| compound | symmetry | system | method | remark | result |
|---|---|---|---|---|---|
| 4H-SiC | P63mc | Al on C's site, on the hexagonal site of C, net spin 1 μB at charge 0 and 0 μB at charge -1, in a metastable form at charge -1 | DD-r2SCAN | the same atoms are lower as another defect; such values missed their lab check | Eem for electron capture at q = 0 (vertical, if radiative) 1.11 eV; E_abs for electron photoemission to the conduction band from q = -1 (vertical) 1.85 eV; Eem for hole capture at q = -1 (vertical, if radiative) 1.65 eV; E_opt (vertical), hole photoionization to the valence band from charge 0 2.39 eV |
| monoclinic ZrO₂ | - | As on the O site, on O bonded to 3 Zr at 2.09 Å on average, magnetization 0 μB per cell at charge +7 and 1 μB per cell at charge +6 | HSE | it has rearranged away from the named sites; one charge is never the lowest (negative U); an unsure charge correction; such energies were too low in their lab check | Eem for electron capture at q = +7 (vertical, if radiative) 0.85 eV; E_abs for electron photoemission to the conduction band from q = +6 (vertical) 5.11 eV |
| monoclinic HfO₂ | - | C on the O site next to La on the Hf site, O site surrounded by 3 Hf atoms averaging 2.08 Å away, m_tot(q = +2) = 1 μB, m_tot(q = +1) = 2 μB, q = +1 not in its ground-state configuration | DD-r2SCAN | it has rearranged away from the named sites; one charge is never the lowest (negative U); the host also self-traps holes; such values missed their lab check | Eem for hole capture at q = +1 (vertical, if radiative) 3.34 eV; E_opt (vertical), hole photoionization to the valence band from charge +2 5.52 eV |
| wurtzite AlN | - | B on the Al site next to a N vacancy, M_tot = 1 μ_B at q = -2, M_tot = 0 μ_B at q = -3, metastable state at q = -2 | HISS | it has rearranged away from the named sites; one charge is never the lowest (negative U); the same atoms are lower as another defect; such values missed their lab check | Eem for electron capture at q = -2 (vertical, if radiative) 0.08 eV; E_abs for electron photoemission to the conduction band from q = -3 (vertical) 2.06 eV; Eem for hole capture at q = -3 (vertical, if radiative) 4.56 eV; E_opt (vertical), hole photoionization to the valence band from charge -2 6.54 eV |
| HfZrO₄ (hafnium zirconium oxide) | Pc, no. 7 | N on the O site, O site, 2 Hf + 1 Zr neighbours at a mean 2.11 Å, net moment 1 μB at charge 0 and 0 μB at charge -1, metastable form at charge -1 | r²SCAN | one charge is never the lowest (negative U); such energies were too low in their lab check | Eem for electron capture at q = 0 (vertical, if radiative) 1.79 eV; E_abs for electron photoemission to the conduction band from q = -1 (vertical) 4.02 eV |
| α-Al₂O₃ | - | N on the O site next to an O vacancy, M_tot = 1 μ_B at q = +2, M_tot = 0 μ_B at q = +1, metastable state at q = +2 | HISS | such values missed their lab check | Eem for electron capture at q = +2 (vertical, if radiative) 5.42 eV; E_abs for electron photoemission to the conduction band from q = +1 (vertical) 8.72 eV; Eem for hole capture at q = +1 (vertical, if radiative) 0.73 eV; E_opt (vertical), hole photoionization to the valence band from charge +2 4.03 eV |